Calculated properties

| compound | symmetry | case | method | remark | result |
|---|---|---|---|---|---|
| NaCl-type barium polonide(110) surface | - | 5.0 Å slab | DFT-HSE06 | - | mean distance to the nearest neighbour 3.392 Å; distance between the film's outermost nuclei 2.615 Å; shortest distance between two atoms 3.392 Å |
| Pd₂CoHf₆(010) surface | No. 38 | 13.7 Å slab | DFT-r2SCAN | - | mean distance to the nearest neighbour 2.653 Å; distance between the film's outermost nuclei 11.71 Å; shortest distance between two atoms 2.510 Å |
| AuCsS(100) surface | No. 63 | 10.4 Å slab | DFT-r2SCAN | - | mean distance to the nearest neighbour 2.716 Å; distance between the film's outermost nuclei 7.009 Å; shortest distance between two atoms 2.318 Å |
| L10 NiFe(110) surface | No. 123 | 7.0 Å slab | DFT-PBEsol | - | mean distance to the nearest neighbour 2.431 Å; distance between the film's outermost nuclei 5.217 Å; shortest distance between two atoms 2.422 Å |
| AlB2 | - | (11-20) film, about 8 Å thick, with Cd for the outermost Al | DFT-PBEsol | - | mean distance to the nearest neighbour 1.916 Å; height between the outermost atoms 7.508 Å; distance from a replaced site to the nearest atom of the rest of the film 2.545 Å |
| Ir₂TaScCa(100) surface | No. 119 | 4.3 Å slab | DFT-r2SCAN | - | mean distance to the nearest neighbour 2.547 Å; distance between the film's outermost nuclei 2.802 Å; shortest distance between two atoms 2.372 Å |
| Nb₄B₂SnAs(112̄0) surface | No. 187 | 5.0 Å slab | DFT-r2SCAN | - | mean distance to the nearest neighbour 2.324 Å; distance between the film's outermost nuclei 3.878 Å; shortest distance between two atoms 2.134 Å |
| lutetium scandate (LuScO₃) | No. 194 | (112̄0) surface plane, 3.5 Å slab | DFT-HSE06 | - | mean distance to the nearest neighbour 2.023 Å; distance between the film's outermost nuclei 2.112 Å; shortest distance between two atoms 1.913 Å |
| AlCrTi₄N₂(112̄0) surface | No. 187 | 5.9 Å slab | DFT-r2SCAN | doubtful | mean distance to the nearest neighbour 2.134 Å; distance between the film's outermost nuclei 4.476 Å; shortest distance between two atoms 1.912 Å |
| ZnCs₄As₂(112̄0) surface | No. 166 | 12.3 Å slab | DFT-HSE06 | - | mean distance to the nearest neighbour 3.035 Å; distance between the film's outermost nuclei 9.836 Å; shortest distance between two atoms 2.311 Å |
| Ni5As2 | Ibam | (010) surface, 11.2 Å film | DFT-r2SCAN | - | mean distance to the nearest neighbour 2.303 Å; distance between the film's outermost nuclei 10.37 Å; shortest distance between two atoms 2.246 Å |
| Ti₅Te(100) surface | No. 65 | 4.0 Å slab | DFT-r2SCAN | - | mean distance to the nearest neighbour 2.718 Å; distance between the film's outermost nuclei 2.934 Å; shortest distance between two atoms 2.667 Å |